First-principles data

Compound & Space group & System & Functional & Remark & Formation energy [eV] \\
\hline
Ge7C & P3m1, #156 & neutral vacancy on the carbon sublattice, in the carbon-rich limit, using a cell of 32 atoms & r²SCAN & - & -1.66 \\
wurtzite mercury telluride & - & neutral vacancy on the tellurium sublattice, in the mercury-rich limit, using a cell of 36 atoms & LDA & doubtful: it includes the strain energy of another functional's geometry & 2.37 \\
ZrNb2CN2 & I4/mmm & neutral Nb vacancy, 30-atom cell, from the pure elements & PET-OMat-S (machine-learned potential) & - & 1.71 \\
TiMoAl10 & P312, #149 & neutral vacancy on the aluminum sublattice (site 3 of 5), 36-atom supercell, elemental reference states & LDA & doubtful: it includes the strain energy of another functional's geometry & 2.30 \\
CuAl7 & R-3m, #166 & neutral vacancy on the aluminum sublattice (site 3 of 4), in the aluminum-rich limit, using a cell of 32 atoms & PBE & - & 0.75 \\
ordered Ga0.5Al0.5N & Cm, #8 & neutral vacancy on the gallium sublattice (site 1 of 3), 24-atom supercell, elemental reference states & PBE+D3 & doubtful: it includes the strain energy of another functional's geometry & 7.24 \\
fluorite-type lutetium dihydride & Fm-3m, #225 & neutral lutetium interstitial, in the lutetium-rich limit, using a cell of 24 atoms & PET-OMat-S (machine-learned potential) & - & 6.02 \\
ordered Cd0.5Zn0.5S0.25Se0.75 & Pm, #6 & neutral antisite sulfur on the selenium sublattice (site 3 of 3), 32-atom supercell, elemental reference states & PET-OMat-S (machine-learned potential) & - & -0.01 \\
YScInN3 & I4mm, #107 & neutral vacancy on the scandium sublattice, 30-atom supercell, elemental reference states & r²SCAN & doubtful: it includes the strain energy of another functional's geometry & 9.42 \\
Nb3W2C2N3 & P3m1, #156 & neutral vacancy on the tungsten sublattice (site 1 of 2), 40-atom supercell, elemental reference states & PBE & - & 4.96 \\
Ti2TaWN2 & P4mm & neutral Ti vacancy (site 1 of 2), 24-atom cell, from the pure elements & PBEsol & - & 2.44 \\
TaWMoP3 & P3m1, #156 & neutral vacancy on the phosphorus sublattice (next to 3 Mo and 3 Ta), 24-atom supercell, elemental reference states & r²SCAN & - & 3.64 \\
ordered Sc0.6Al0.4N & R-3m, #166 & neutral vacancy on the scandium sublattice (site 2 of 2), 40-atom supercell, elemental reference states & PET-OMat-S+D3(BJ) (machine-learned potential) & - & 9.23 \\
ordered Zr0.5Ti0.5AlSb & F222, #22 & neutral antisite titanium on the antimony sublattice, 36-atom supercell, elemental reference states & LDA & doubtful: it includes the strain energy of another functional's geometry & 0.85 \\
Ta2NbCN2 & P1 & neutral Ta vacancy (3-fold site), 36-atom cell, from the pure elements & PBE & - & 5.08 \\
Sc2InAlO6 & R3 & neutral In vacancy, 40-atom cell, from the pure elements & PBEsol & - & 7.81 \\